Simulation summary

At the PBEsol level, intermetallic V2W2Mo3 [C2/m] (ε_biax = -2.25% in the (001) plane) shows an E(ε) − E(0) of 23.38 meV/atom and an average in-plane stress (tensile positive) of -11.45 GPa.